Simulation summary

Crystal & Space group & Method & Volume-normalized absorption cross section of a small nanosphere in water (400–700 nm) [μm²/μm³] & Volume-normalized absorption cross section of a small nanosphere in water (700–1350 nm) [μm²/μm³] \\
\hline
tetragonal Hf5Si3 & I4/mcm, #140 & DFT (r2SCAN) & 15 & 7.0 \\
hexagonal Cr5N6 & P63/mcm, #193 & DFT (r2SCAN) & 9.4 & 2.3 \\
tetragonal ZnRhRuTi & P4mm, #99 & DFT (r2SCAN) & 9.0 & 5.3 \\
Zr5Zn4Ga & P4/mmm & DFT (r2SCAN) & 13 & 4.1 \\
rhombohedral ordered Sr0.75Ca0.25Al2 & R3m, #160 & DFT (r2SCAN) & 19 & 5.2 \\
tetragonal NiMgY2 & P4/mmm, #123 & DFT (r2SCAN) & 23 & 7.8 \\
hexagonal ZnAuNb4C2 & P-6m2, #187 & DFT (r2SCAN) & 12 & 5.2 \\
Sc5GeS5 & C2/m & DFT (r2SCAN) & 12 & 6.4 \\
YCo2GeSi & I4mm & DFT (r2SCAN) & 16 & 7.6 \\
tetragonal GaAuZr2 & P4/mmm, #123 & DFT (r2SCAN) & 19 & 6.2 \\
Tm3Os & Pnma & DFT (r2SCAN) & 14 & 6.0 \\
hexagonal Au15Pd & P-6m2, #187 & DFT (r2SCAN) & 28 & 2.4 \\
orthorhombic Sn2CaTe4 & Cmcm, #63 & r2SCAN+rVV10 & 11 & 3.3 \\
tetragonal AlMn6Si & P4/mmm, #123 & DFT (r2SCAN) & 14 & 5.0 \\
Sc2Fe3Ir & P63/mmc & DFT (r2SCAN) & 14 & 3.8 \\
cubic Sn2Sc6CO & Fm-3m, #225 & DFT (r2SCAN) & 13 & 7.8 \\
hexagonal ZnYSi & P-6m2, #187 & DFT (r2SCAN) & 15 & 5.9 \\
orthorhombic In2Pd5Ca & Immm, #71 & DFT (r2SCAN) & 20 & 4.9 \\
tetragonal W3Ta4 & I4/mmm, #139 & DFT (r2SCAN) & 12 & 5.5 \\
tetragonal Pd2LaSi3 & I4/mmm, #139 & DFT (r2SCAN) & 19 & 6.9 \\
tetragonal Sn3Au4Ba2Ge & P-4m2, #115 & DFT (r2SCAN) & 22 & 6.6 \\
monoclinic Sc4GeAs2S & P2/m, #10 & DFT (r2SCAN) & 14 & 6.5 \\
LaMnRuC2 & I-4m2 & DFT (r2SCAN) & 16 & 4.8 \\
rhombohedral Al3FeYb2 & R-3m, #166 & DFT (r2SCAN) & 18 & 4.8 \\